DFT results

formula, case, functional, remark, initial-state oxygen 1s core-electron binding energy minus its mean value in the film without defects [eV], "initial-state contribution to the O 1s binding energy shift, referenced to the same atom with no defect present [eV]"
amorphous In-Zn-O with In:Zn = 1:2, "O atom (bonded to 1 In and 3 Zn; 3.58 Å from the defect) at interstitial H (charge +1; as a hydroxyl; nearest metals Zn at 2.5 Å, Zn at 2.6 Å, In at 2.6 Å, In at 2.6 Å and Zn at 2.8 Å)", r2SCAN, "not checked against measurements; a learned potential made the glass; without the cell's charged background, about 0.2 eV higher per unit of positive charge; with the core hole its sign may differ", 0.11, 0.02
low-density a-InGaZnO₄ model with ρ = 4.75 g·cm⁻³, "O atom (bonded to 2 In and 1 Zn; 3.63 Å from the defect) at interstitial H (charge -1; as a hydroxyl; nearest metals In at 2.7 Å, In at 2.8 Å, In at 2.8 Å, Ga at 2.8 Å and Ga at 2.9 Å)", r2SCAN, "not checked against measurements; a learned potential made the glass; it may ionize in a larger cell; metals trap two of the electrons, and in HSE06 such forms are almost never as stable as charge +1; includes a lasting rearrangement of the glass; without the cell's charged background, about 0.2 eV higher per unit of positive charge; with the core hole its sign may differ", -0.02, 0.31
amorphous In-Zn oxide (In:Zn = 1:3), "O atom (bonded to 4 Zn; 1.65 Å from the defect) at interstitial H (charge +1; as a hydroxyl; nearest metals Zn at 2.3 Å, Zn at 2.4 Å, Zn at 2.4 Å, Zn at 2.6 Å and Zn at 2.6 Å)", r2SCAN, "not checked against measurements; a learned potential made the glass; without the cell's charged background, about 0.2 eV higher per unit of positive charge; with the core hole its sign may differ", -0.24, 0.12
amorphous Ga-Zn-O with Ga:Zn = 1:2, "O atom (bonded to 2 Ga and 1 Zn; 3.27 Å from the defect) at an O vacancy (charge 0; the missing O was bonded to 1 Ga and 2 Zn; nearest metals Zn at 1.4 Å, Ga at 1.5 Å, Zn at 2.2 Å, Ga at 3.2 Å and Ga at 3.5 Å)", r2SCAN, not checked against measurements; a learned potential made the glass; with the core hole its sign may differ, -0.23, -0.02